Simulation summary

rock-salt NbC (Fm-3m) / r2SCAN / enthalpy of formation: -0.6 eV/atom [experimental value: formation enthalpy = -140.7 kJ/mol (298 K)]
Mn2Fe3Ga3 (Cmmm, #65) / r2SCAN / highest magnetic moment on any atom: 3.05 Bohr magnetons / saturation magnetisation μ_0M_s: 1.48 T / absolute value of the spin polarization at EF: 16 % / energy gain of the FM state over the most stable alternative spin configuration: 47 meV per magnetic atom
CaMgS2 (R-3m, #166) / r2SCAN / shear modulus μ: 45 GPa / Young's modulus E: 112 GPa
Mg2InSbTe2 (P3m1) / r²SCAN+rVV10 / shear modulus μ: 16 GPa / Young's modulus E: 42 GPa
ordered Sn0.5Si0.5Te (Cm, #8) / HSE06 with spin-orbit coupling / calculated band-gap energy: 0.3 eV
La3Co2Ga3O12 (Ia-3d, #230) / r2SCAN / enthalpy of formation: -2.5 eV/atom
beta-HfMo2O8 (C2/c) / HSE06 / enthalpy of formation: -2.4 eV/atom
AgCd3 (Pmmn, #59) / r2SCAN / bulk modulus K: 72 GPa